reaction of [In(H2O)6]³⁺ with CH5N in water to yield [In(CH5N)(H2O)5]³⁺ and H2O, ligand, in any protonation state: methylamine by PBE0-D3(BJ)/SMD//B3LYP-D4 with 12 explicit outer waters (remark: the same calculation in ωB97M-V/SMD missed its lab check; the method's mean absolute error on like measurements is 2.2 log units) → decadic logarithm of the complexation constant at 25 °C 6.2
pristine MgO(100), C atom (bonded to 3 H and Ga; one of 3 alike) of intact adsorbed GaMe3, surface concentration Γ = 0.71 nm⁻² by HSE06 ΔSCF on r²SCAN+rVV10 geometries (remark: its lab check passed, but had no case like this) → C 1s core-level binding energy (CLBE, from the surface's pre-adsorption vacuum level, aligned to one measured peak) 288.07 eV
MoBr4 adsorbed on the Mo/N-terminated (001) surface of β-Mo2N by rev-vdW-DF2 → minimum Mo(ads)-Mo(surf) bond distance 2.22 Å, shortest Br–Mo bond length between adsorbate and surface 2.65 Å, d_max(Mo-Br) within the adsorbate 2.63 Å
reaction tmeda* + O* → CH3N(CH3)CH2CHN(CH3)CH3* + OH* on Ni(111), tmeda: tetramethylethylenediamine by r²SCAN+rVV10//rev-vdW-DF2 (remark: the same calculation in rev-vdW-DF2 missed its lab check) → ETS − EIS, with the reactants adsorbed separately as the initial state 1.22 eV